First-principles data

With r2SCAN meta-GGA, we obtain for La$_2$Cu$_2$Si$_3$ (Cmcm) an interband ε$_2$ at 0.5 eV of 39, an interband ε$_2$ at 0.75 eV of 29, an interband ε$_2$ at 1 eV of 21, an interband ε$_2$ at 1.25 eV of 22, an interband ε$_2$ at 1.5 eV of 21 and an interband ε$_2$ at 2 eV of 24.